| Compound | System | Functional | Remark | Result |
|---|---|---|---|---|
| Al3Ta-on-Al3Ta(110) thermal ALD (Al-terminated starting surface, TaI5 pulse then Al(C2H5)3 pulse) | doses: 10 Pa for 2 s then 100 Pa for 10 s, with 5 s purges | a mean-field microkinetic model on RPBE//rev-vdW-DF2 (worse than guessing on published processes) | this model missed its lab check; growth from the precursor alone may be false; self-limited growth, off the film's composition | net Al growth per cycle (200 °C) 0.00 atoms/nm²; net Ta growth per cycle (200 °C) 0.20 atoms/nm² |
| Al3Ti-on-Al3Ti(110) thermal ALD (Al-terminated starting surface, TiI4 pulse then AlH(CH3)2 pulse) | doses: 10 Pa for 2 s then 100 Pa for 10 s, with 5 s purges | a mean-field microkinetic model on rev-vdW-DF2 (worse than guessing on published processes) | this model missed its lab check; saturation is unsure, as dense layers rebuild the surface; the cycles deposit an excess of the co-reactant's metal, off the film's composition; the co-reactant alone keeps depositing its own metal | net Al growth per cycle (100 °C) 100 atoms/nm²; net Ti growth per cycle (100 °C) 2.3 atoms/nm² |
| thermal ALD of TiAl on Al-terminated γ-TiAl(110) from Ti(CH3CH(CH3)O)4, then AlH(CH3)2 | doses: 10 Pa for 2 s then 100 Pa for 10 s, with 5 s purges | a mean-field microkinetic model on RPBE//rev-vdW-DF2 (worse than guessing on published processes) | this model missed its lab check; the model has no sink for the precursor's carbon, so any that stays limits growth; saturation is unsure, as dense layers rebuild the surface; no growth of TiAl, with solid TiC favoured; that may be false, as this functional puts deposition too far uphill | net Al growth per cycle (100 °C) 0.00 atoms/nm²; net Ti growth per cycle (100 °C) 0.00 atoms/nm² |
| thermal ALD of IrAl on Al/Ir-terminated IrAl(110) from Ir(CH2CHCH2)(CO)3, then AlH(CH3)2 | doses: 10 Pa for 2 s then 100 Pa for 10 s, with 5 s purges | a mean-field microkinetic model on RPBE//rev-vdW-DF2 (worse than guessing on published processes) | this model missed its lab check; growth from the precursor alone may be false; the model has no sink for the precursor's carbon, so any that stays limits growth; self-limited growth, off the film's composition, with solid C favoured; not yet steady | net Al growth per cycle (300 °C) 0.00 atoms/nm²; net Ir growth per cycle (300 °C) 0.25 atoms/nm² |
| RhAl-on-RhAl(110) thermal ALD (Al/Rh-terminated starting surface, RhCl3 pulse, then AlI3 pulse, then H2 pulse) | doses: 10 Pa for 2 s then 100 Pa for 10 s then 100 Pa for 10 s, with 5 s purges | a mean-field microkinetic model on optB88-vdW//rev-vdW-DF2 (worse than guessing on published processes) | this model missed its lab check; growth from the precursor alone may be false; saturation is unsure, as dense layers rebuild the surface; unlimited, CVD-like growth from an endless supply of gas | net Al growth per cycle (300 °C) 96 atoms/nm²; net Rh growth per cycle (300 °C) 96 atoms/nm²; net Al growth per cycle (400 °C) 3200 atoms/nm²; net Rh growth per cycle (400 °C) 3200 atoms/nm² |
| thermal ALD growth of CoAl (Co(CH2CHCH2)(CO)3 → AlH3(N(CH3)3)) on CoAl(110) with mixed Al/Co termination | doses: 10 Pa for 2 s then 100 Pa for 10 s, with 5 s purges | a mean-field microkinetic model on r2SCAN+rVV10//rev-vdW-DF2 (worse than guessing on published processes) | this model missed its lab check; growth from the precursor alone may be false; the model has no sink for the precursor's carbon, so any that stays limits growth; the slab's lower magnetic state isn't used; the cycles deposit an excess of the co-reactant's metal, off the film's composition, with solid AlN favoured; the co-reactant alone keeps depositing its own metal | net Al growth per cycle (200 °C) 4.3e+06 atoms/nm²; net Co growth per cycle (200 °C) 1.9 atoms/nm² |
| thermal ALD of Al3Sc on Al/Sc-terminated Al3Sc(111) from Sc(N(CH3)2)3, then Al(N(CH3)2)3, then H2 | doses: 10 Pa for 2 s then 100 Pa for 10 s then 100 Pa for 10 s, with 5 s purges | a mean-field microkinetic model on RPBE//rev-vdW-DF2 (worse than guessing on published processes) | this model missed its lab check; growth from the precursor alone may be false; the model has no sink for the precursor's carbon, so any that stays limits growth; saturation is unsure, as dense layers rebuild the surface; no growth of Al3Sc; that may be false, as this functional puts deposition too far uphill | net Al growth per cycle (100 °C) 0.00 atoms/nm²; net Sc growth per cycle (100 °C) 0.00 atoms/nm² |
| RuF5/Al(CH3)2Cl/H2 thermal ALD of RuAl (dosed in that order) on Al-terminated RuAl(100) | doses: 10 Pa for 2 s then 100 Pa for 10 s then 100 Pa for 10 s, with 5 s purges | a mean-field microkinetic model on optB88-vdW//rev-vdW-DF2 (worse than guessing on published processes) | this model missed its lab check; saturation is unsure, as dense layers rebuild the surface; self-limited growth, off the film's composition, with solid C favoured; the amount may depend on the film's assumed reach | net Al growth per cycle (400 °C) 5.9 atoms/nm²; net Ru growth per cycle (400 °C) 2.9 atoms/nm² |
| thermal ALD of CuAl2 on Al-terminated θ-CuAl2(001) from [Cu(iPr-amd)]2, then AlCl3, then H2 | doses: 10 Pa for 2 s then 100 Pa for 10 s then 100 Pa for 10 s, with 5 s purges, iPr-amd: N,N'-diisopropylacetamidinate | a mean-field microkinetic model on rev-vdW-DF2 (worse than guessing on published processes) | this model missed its lab check; the precursor already loosens a ligand as it lands; the model has no sink for the precursor's carbon, so any that stays limits growth; saturation is unsure, as dense layers rebuild the surface; no growth of CuAl2, with solid AlN favoured; that may be false, as this functional puts deposition too far uphill | net Al growth per cycle (100 °C) 0.00 atoms/nm²; net Cu growth per cycle (100 °C) 0.00 atoms/nm² |